Simulation summary

[RPBE//r2SCAN+rVV10] F-adsorbed Si(111) (θ = 10.4 F/nm², clean starting surface: 2×2 with adatoms and rest atoms), removal of one surface atom as SiF2(g), A = 1.53 nm² per surface cell (remark: not checked against measurements; a rebuilt layer, which a real surface needn't reach; an upper bound): energy cost of removal at the easiest site found, with any ligands abstracted from the surface = 1.45 eV
[PBEsol] Ag at the [1-10] Σ11 (113) symmetric tilt grain boundary in bcc Mo, 0.99 nm² per solute atom (remark: the same calculation in r2SCAN missed its lab check): ΔE_seg for the most stable segregation site, bulk Mo substitutional reference (negative = attractive) = -1.32 eV
[r2SCAN] amorphous oxide of Ga and Zn in the atomic ratio 1:2, O atom (bonded to 3 Ga at 1.84 to 2.03 Å), pristine, quenched model 4 (remark: such values missed their lab check; a learned potential made the glass): ¹⁷O quadrupolar coupling constant C_Q = 4.86 MHz, EFG asymmetry parameter η = 0.04
[r2SCAN] layered hexagonal (held flat) GaN with Be on 4.17% of the cation sites and Hf on 4.17% of the cation sites, stress-free, one quasi-random Ga44Be2Hf2N48 cell (remark: not checked against measurements): a-axis length = 3.298 angstrom, cell length c = 4.773 angstrom
[DD-r2SCAN] 4H-silicon carbide, Ru substituting for Si (Ru_Si), Si_h site, net magnetic moment 0 μB when the charge is 0 and 1 μB when it is -1: acceptor ionization energy (0/-1) = 2.85 eV, (0/-1) charge transition level below the CBM = 0.65 eV
[HSE06 (partly with r2SCAN force constants) + T-matrix and Boltzmann transport] GaP (gallium phosphide), Cr substituting for Ga (Cr_Ga), defect charge -1, spin moment 4 μB, concentration 1·10²⁰ cm⁻³, RTA solution at T = 300 K, neglecting scattering by free electrons and holes (remark: the same calculation in r2SCAN missed its lab check on dopants that give free carriers; the defect's scattering is probably a little low; leaves out scattering by the defect's spin or reorientation; rough, as its electronic state depends on the k-points): frequency below which phonons contribute 50% of κL = 2.4 THz, mean free path below which phonons carry 50% of the heat = 100 nm
[rev-vdW-DF2//r2SCAN+rVV10] hydroxylated monoclinic HfO2(-111) with 2.3 terminal OH, 2.3 bridging OH and 2.3 H2O per nm², reaction O-H* + MgCp2 → O-Mg(C5H5)* + CpH (first ligand exchange), lateral cell area of 1.31 nm² (remark: r2SCAN+rVV10 missed its lab check on barriers; a higher saddle may lie on the way): TS energy vs. separated reactants = -0.74 eV, reverse reaction barrier relative to the adsorbed product state = 0.76 eV
[r2SCAN] N vacancy plus H close to the interface between Si3N4 and a polar face of GaN, 1.4 Å inside the a-Si3N4 layer, measured from interface 2 with the N-face (000-1) of GaN (remark: one site in one model; the passivant doesn't stay bonded at the defect; its depth differs with its charge; not checked against measurements): energy gain upon attaching an isolated hydrogen atom with the electron chemical potential at the VBM of GaN = 5.10 eV, BE w.r.t. free H atom (positive = bound, midgap EF in GaN) = 3.92 eV
[G0W0@ωB97X-D3(BJ)//ωB97X-D3(BJ)] gaseous Bi(OMe)3, name: trimethoxobismuth (remark: not checked against measurements): IE of occupied level 8, numbered from the top with degenerate levels merged = 15.7 eV, IE of occupied level 9, numbered from the top with degenerate levels merged = 18.9 eV, IE of occupied level 10, numbered from the top with degenerate levels merged = 21.6 eV, IE of occupied level 11, numbered from the top with degenerate levels merged = 22.2 eV, IE of occupied level 12, numbered from the top with degenerate levels merged = 29.7 eV, IE of occupied level 13, numbered from the top with degenerate levels merged = 30.4 eV
[r2SCAN on HSE06 geometries] monoclinic zirconium dioxide in P2_1/c, #14, N–C defect pair (N_O–C_O), charge +2, spin 1/2, on the O site with 3 Zr at a mean 2.09 Å and the O site with 3 Zr at a mean 2.09 Å, about C1 symmetry, nucleus: Zr with 5 O at 2.06 to 2.18 Å, 1 N at 2.28 Å and 1 C at 2.29 Å, 2.29 Å from the atom with the most spin (remark: hardly checked against measurements for such a metal; much of the isotropic part may be the PAW potential's error; the isotropic part is numerically unsure by about 3 MHz; the orbital term is left out, and may be large; the isotropic part lacks core polarization; in a test radical the isotropic part was over 25% off the all-electron value): isotropic ⁹¹Zr HFCC = 16.7 MHz
[RPBE on r2SCAN+rVV10 geometries] short-circuited Ru/wz-Al0.67Sc0.33N/Ru heterostructure with all layers (0001)-oriented, 8 cation planes thick, ordered alloy with zigzag chains of the rarer cation, hcp Ru strained to fit the film, abrupt single-domain model, with 1/3 N removed for each outermost cation at its top interface, polarized toward the top interface (remark: not checked against measurements): change in electron barrier height at the top interface relative to the stoichiometric interface = -0.85 eV
[B3LYP-D4/C-PCM] first transition state in the aqueous cleavage of the Si-O bond of Si(CH2Cl)(CH3)2-OSiH3 (a cluster model of a silylated oxide or low-k film) by OH⁻, 3 further explicit waters, etchant at 1 mol/L, associative path; at this point: Si-O forms: Si-O bond distance (bond to the leaving group) = 1.717 angstrom, imag. freq. (abs. value) = 94 cm⁻¹, r(Si–O, forming) = 2.511 angstrom, angle between the forming bond and the leaving-group bond = 177 degrees
[r2SCAN+rVV10] rock salt Al0.75Sc0.25N with Ca on 8.33% of the cation sites and Ti on 8.33% of the cation sites, stress-free, one quasi-random Al28Sc12Ti4Ca4N48 cell: effective coordination of Al atoms = 5.6, mean bond length around Al = 2.060 angstrom, effective coordination of Sc atoms = 5.8, mean bond length around Sc = 2.181 angstrom, effective coordination of Ca atoms = 5.8, mean bond length around Ca = 2.286 angstrom
[harmonic transition-state theory on r2SCAN+rVV10//rev-vdW-DF2] CCH2CH2CCCHCHC* dissociation into CCH2CH2C* and CCHCHC* on N-precovered Ir(111) (3.9 N/nm²), lateral cell area: 1.03 nm² (remark: the same calculation in rev-vdW-DF2 missed its lab check on clean surfaces' barriers): log10(k1/s⁻¹), forward step, T = 200 °C = -4.2, log10(k1/s⁻¹), forward step, T = 300 °C = -1.2, log10(k1/s⁻¹), forward step, T = 400 °C = 1.0, log10 of the site-normalized backward rate constant in s⁻¹ at unit coverages, 300 °C = -2.2
[HSE06 on r2SCAN geometries] amorphous oxide of Ga and Zn in the atomic ratio 1:1, O atom (bonded to 3 Ga at 1.89 to 1.91 Å), pristine, quenched model 5 (remark: such values missed their lab check; a learned potential made the glass): ¹⁷O quadrupolar coupling constant C_Q = 5.40 MHz
[r2SCAN] bare α-quartz SiO2(0001), closed by siloxane bridges, one impact of a neutral 25 eV Ar atom, incident along the normal, aimed at a point 0.1 Å from the highest Si atom, on a line that passes 1.57 Å from O at the top and 1.51 Å from O 0.1 Å below the top, slab at 0 K, at the moment of the greatest force on the projectile (remark: not checked against measurements; one trajectory, not a mean): potential energy change ΔE_pot from the resting slab and far-off projectile = 15.79 eV
[PBEsol on rescaled r2SCAN geometries] Rh (rhodium metal) in Fm-3m, #225, substitutional-interstitial Cu-N pair (Cu on the Rh site), 108-atom host supercell (remark: not checked against measurements; only an order of magnitude, with no vibrational entropy): base-10 logarithm of the mass-action constant for pair formation at 100 °C (dilute solution, concentrations per host atom) = 3.5, base-10 logarithm of the mass-action constant for pair formation at 400 °C (dilute solution, concentrations per host atom) = 2.5
[DD-PBE0 on HSE06 geometries] zinc-blende GaAs in F-43m, Si on As's site next to a vacancy of As, charge +1, spin 1/2, about Cs symmetry, nucleus: Ga with 1 Si at 2.35 Å and 2 As at 2.42 Å, 4.32 Å from the atom with the most spin (remark: this charge is never the stable one; the isotropic part lacks core polarization): isotropic hf interaction constant a of ⁶⁹Ga = 13.8 MHz, axial hyperfine coupling constant b of ⁶⁹Ga (with A∥ = a + 2b) = 12.1 MHz
[r2SCAN+rVV10//rev-vdW-DF2] an adlayer of atomic O on Al/Cu-terminated η2-CuAl(001) (axes b < c < a), 1.23 nm² cell (remark: not checked against measurements; the surface itself rearranges; lies above a mixture of thinner and denser layers in rev-vdW-DF2): average formation energy per adsorbate at a coverage of 4.1 nm⁻², relative to gas-phase O2 = -3.97 eV
[LAK on r2SCAN geometries] bulk GaP (F-43m) in which S substitutes for 6.25% of the P (N_S = 1.5×10²¹ cm⁻³), non-SOC calculation, ordered array of neutral impurities, host at its undoped r2SCAN lattice constants (remark: the same calculation in HSE06 missed its lab check): m*e,opt of the undoped host in the RBA at matched carrier density = 0.431 m0, rigid-band unscreened plasma energy of the pristine host at equal electron density = 2.22 eV
[harmonic transition-state theory on RPBE//rev-vdW-DF2] Si3H8* → SiH3SiHSiH3* + H* on I-precovered, Si-terminated Mo3Si(110) (5.9 I/nm²), lateral cell area: 1.35 nm² (remark: it may split as it lands; the layer rearranges into a higher form than its reference, and a lower one may exist; the reactant is unbound in this method, so this means little): log10(k1/s⁻¹), forward step, T = 200 °C = -12.1, log10(k1/s⁻¹), forward step, T = 300 °C = -8.3, log10(k1/s⁻¹), forward step, T = 400 °C = -5.6
[ωB97M-V/SMD//B3LYP-D4] the second transition state in the aqueous cleavage of the Sc-N bond of ScCl2(H2O)-NHSc(OH)2(H2O) (a cluster model of ScN) by H2O2 (keeping its O-O bond), 3 further explicit waters, etchant at 1 mol/L, a path on which the metal first binds the new group; at this point: H transfer: WBI(Sc–N_leaving) = 0.50, IAO charge on the central Sc atom = 1.14 e, leaving N atom charge (IAO) = -0.98 e
[rev-vdW-DF2] Al(dmap)Cl adsorbed on Al-terminated NiAl(100), dmap: 1-dimethylamino-2-propoxide (remark: this method missed its lab check): formation energy relative to Al(s), CH4(g), H2O(g), NH3(g), HCl(g) and H2(g) = -0.25 eV
[r2SCAN-D4//ωB97X-D3(BJ)] gaseous BCl(AsH3), name: (arsine)chloroboron (remark: not checked against measurements; the neutral has a lower form; this method's vertical and adiabatic electronic energies are in an impossible order, so at least one is poor): adiabatic electron affinity (AEA) for forming the rearranged anion = 3.48 eV